{"formula": "single iron adatom at an A-type step, with its square microfacet, on Ru(0001)", "xc": "DFT (PBEsol)", "nearest-neighbour distance to Ru at the foot of the step [Å]": 2.40, "net Bader charge at the bottom of the step [e]": 0.32, "Hirshfeld spin moment, absolute value, at the step's foot [μ_B]": 2.86}